formula, symmetry, method, remark, result
Cu3(BO3)2, P-62m, r²SCAN+U, the magnetic order is undecided, largest atomic moment 0.70 μB; magnetisation 0.07 T; lead of parallel spins over the best other order -7 meV per magnetic atom
Mn5Al2Si3, Pmmm, DFT-r2SCAN, -, largest atomic moment 2.96 μB; magnetisation 0.00 T; size of the spin polarisation at Fermi level 0.00 %; lead of parallel spins over the best other order -53.4 meV per magnetic atom
La2NbAg, P-1, DFT-r2SCAN, the magnetic order is undecided, largest atomic moment 0.30 μB; magnetisation 0.12 T; size of the spin polarisation at Fermi level 12 %; lead of parallel spins over the best other order 0.0 meV per magnetic atom
Ti6MnGe, R3m, DFT-r2SCAN, -, largest atomic moment 1.84 μB; magnetisation 0.00 T; size of the spin polarisation at Fermi level 0.00 %; lead of parallel spins over the best other order -29 meV per magnetic atom